La2AcO4Br (P4/mmm) by r²SCAN + SOC → r2SCAN gap with the coupling 3.10 eV
KSrSb (P4/nmm) by r²SCAN + SOC → r2SCAN gap with the coupling 1.64 eV
BeGaAlSe4 (I-4) by r²SCAN + SOC → r2SCAN gap with the coupling 2.53 eV
scandium(III) telluride (Sc2Te3) (R-3m) by r²SCAN + SOC → r2SCAN gap with the coupling 0.44 eV
Ba2HfSe2S2 (I4/mmm) by r²SCAN + SOC → r2SCAN gap with the coupling 0.87 eV
tin(II) carbonate (SnCO3) (Pnma) by r²SCAN + SOC → r2SCAN gap with the coupling 2.96 eV
C26H20N6O12 (P-1) by r²SCAN + SOC → r2SCAN gap with the coupling 2.09 eV
GeSe (I4/m) by r²SCAN + SOC → r2SCAN gap with the coupling 1.18 eV [expt.: GeSe (orthorhombic distorted rocksalt, Pnma): band gap 1.1 eV]
Li3InF6 (P2_1/c) by r²SCAN + SOC → r2SCAN gap with the coupling 6.25 eV
Cs2TlRhBr6 (Fm-3m) by r²SCAN + SOC → r2SCAN gap with the coupling 1.35 eV
Na14Mg2O9 (P-3) by r²SCAN + SOC → r2SCAN gap with the coupling 2.54 eV
KPSe2S (Immm) by r²SCAN + SOC → r2SCAN gap with the coupling 1.30 eV
Al2TeSe2 (I41md) by r²SCAN + SOC → r2SCAN gap with the coupling 2.80 eV
SrBi4S7 (Cm) by r²SCAN + SOC → r2SCAN gap with the coupling 0.76 eV
C5H16CrN2O4 (P-1) by r²SCAN + SOC → r2SCAN gap with the coupling 3.50 eV
BiMgO2F (P2_1/m) by r²SCAN + SOC → r2SCAN gap with the coupling 3.92 eV
lead bismuth oxyiodide (PbBiO2I) (Cmcm) by r²SCAN + SOC → r2SCAN gap with the coupling 2.07 eV [expt.: PbBiO2I (I4/mmm): optical gap 1.92 eV (powder, diffuse reflectance)]
C4H2BrIN2 (Pnma) by r²SCAN + SOC → r2SCAN gap with the coupling 3.04 eV
scheelite-type sodium lanthanum tungstate (I-4) by r²SCAN + SOC → r2SCAN gap with the coupling 4.58 eV [expt.: NaLaW2O8 (I41/a): optical gap 4.07 eV (powder, UV absorption spectroscopy)]
lutetium bromide (LuBr3) (C2/m) by r²SCAN + SOC → r2SCAN gap with the coupling 4.17 eV
RbKMoSe4 (P21/m) by r²SCAN + SOC → r2SCAN gap with the coupling 1.23 eV
SrB5O7F3 (Cmc2_1) by r²SCAN + SOC → r2SCAN gap with the coupling 7.41 eV
C14H18Cl2N2O2 (P-1) by r²SCAN + SOC → r2SCAN gap with the coupling 3.11 eV
beta-bismuth trifluoride by r²SCAN + SOC → r2SCAN gap with the coupling 4.22 eV